1. iron monoboride (101) (I41/amd), Fe-terminated, with B and Fe beneath: r²SCAN tensile surface stress τ averaged over in-plane directions 1.9 N/m
2. K4Ru2OCl10 (I4/mmm), (101) surface, ending in half a plane of K over 2 Cl: r2SCAN+rVV10 surface energy σ 0.2 J m⁻²
3. AlAs, Si migration by the interstitial mechanism, zinc-blende, charge +2: r²SCAN (remark: At the highest saddle the closed shell isn't the lowest electronic state) migration energy Em for 3D transport 1.45 eV
4. C18H20Cu2I2N2O4S2 (P-1), (01-2) surface, ending in H over H, O, C, H, H, HI, CH, H, C2OH and CNS, from the bulk band edges: r2SCAN+rVV10 electron affinity (EA) 4.4 eV
5. Ba0.238Pb0.762TiO3 (P4mm), randomly substituted solid solution: HSE calculated VBM–CBM gap 3.2 eV
6. Hf3Ge2 (P4/mbm), silver dissolved at low concentration: r²SCAN (remark: it replaces Hf) solution enthalpy at the solid solubility limit 0.97 eV, misfit volume ΔV -2.7 Å³ per solute atom
7. Sr3In2P4 (Pnnm), phosphorus self-interstitial (P_i), in the growth that favours it most: r2SCAN+rVV10 with HSE06 band edges defect formation energy of the +1 charge state for EF at the valence band edge 1.04 eV, defect formation energy of the 0 charge state for EF at the valence band edge 1.55 eV, defect formation energy of the -1 charge state for EF at the valence band edge 2.52 eV
8. Ca0.25La0.75VO3 (Pnma), randomly substituted solid solution: HSE calculated VBM–CBM gap 1.5 eV
9. monoclinic gallia, nitrogen substitutional on oxygen paired with the hydrogen interstitial (N_O–H_i): PBE0 binding energy of the complex for N_O[+2] + H_i[+1] → (N_O-H_i)[+3] (positive if bound) -0.56 eV, binding energy of the complex for N_O[+1] + H_i[+1] → (N_O-H_i)[+2] (positive if bound) -0.22 eV, binding energy of the complex for N_O[-1] + H_i[+1] → (N_O-H_i)[0] (positive if bound) 1.54 eV
10. YCo2B2 (I4/mmm), (101) surface, ending in B over Co: r²SCAN surface energy σ 2.7 J m⁻²
11. BaAg2O2 (I41/amd), Ag on Ba's site: r2SCAN with HSE06 band edges (remark: further charges may be stable) spectral width of the emission at T = 300 K (h⁺ capture, initial q = -3) 0.43 eV
12. MgCd2Se2S (Cmc21), magnesium monovacancy (V_Mg): r2SCAN+rVV10 with HSE06 band edges (+2/0) defect level above the top of the valence band 0.71 eV, (+2/0) defect level below the bottom of the conduction band 1.75 eV, (-1/-2) defect level above the top of the valence band 1.36 eV, (-1/-2) defect level below the bottom of the conduction band 1.11 eV
13. Mg5CdS6 (C2/m), S on Cd's site: HSE (+2/+1) defect level above the top of the valence band 0.45 eV, (+2/+1) defect level below the bottom of the conduction band 2.62 eV, (+1/0) defect level above the top of the valence band 1.06 eV, (+1/0) defect level below the bottom of the conduction band 2.00 eV, (0/-2) defect level above the top of the valence band 1.29 eV, (0/-2) defect level below the bottom of the conduction band 1.77 eV
14. CuPt-ordered Ga0.5Al0.5As, arsenic monovacancy (V_As), site 3a at 0 0 0.62, in the growth that favours it most: r2SCAN with HSE06 band edges (remark: further charges may be stable) defect formation energy of the -3 charge state for EF at the valence band edge 6.86 eV
15. C12H10O12Pb3 (C2/c): r2SCAN+rVV10 electron affinity of an isolated layer 1.73 eV, layer height h from lowest to highest nucleus 8.08 angstrom, interlayer d-spacing of the bulk 9.68 angstrom, closest atomic contact between neighboring layers 2.46 angstrom
16. As2S1.5Se1.5 (P21/c), random alloy: HSE calculated VBM–CBM gap 2.3 eV [lab value: undoped As2S1.5Se1.5 (amorphous): optical gap 2.0 eV]